At the PBE+D3(BJ) level, a two-dimensional (2D) nanosheet of SnPt2Se6 [C2/m] (2 layers) shows a cleavage energy Ecl of 0.55 J/m².
According to PET-OMat-S+D3(BJ) (machine-learned potential), a two-dimensional (2D) nanosheet of Hg3AsSe3SI [P63mc] (2 layers) has a cleavage energy Ecl of 0.44 J/m².
According to PBE+D3(BJ), a sheet of Bi2InSb3Te9 [Cm] (2 layers) has a cleavage energy Ecl of 0.46 J/m².
According to SevenNet-l3i5+D3(BJ) (machine-learned potential), a two-dimensional (2D) nanosheet of HfSn2SSe5 [Cm] (2 layers) has a cleavage energy Ecl of 0.36 J/m².
According to PBE+D3(BJ), a two-dimensional (2D) nanosheet of 2H-niobium disulfide [P63/mmc] (2 layers) has a cleavage energy Ecl of 0.55 J/m².
According to rev-vdW-DF2, a sheet of rhombohedral graphite (C) [R-3m] (2 layers) has a cleavage energy Ecl of 0.38 J/m².
According to PET-OMat-S+D3(BJ) (machine-learned potential), a two-dimensional (2D) nanosheet of Ga2TeSe [R3m] (2 layers) has a cleavage energy Ecl of 0.31 J/m².
At the PET-OMat-S+D3(BJ) (machine-learned potential) level, a sheet of CdCl2 [R-3m] (1 layer) shows a cleavage energy Ecl of 0.19 J/m².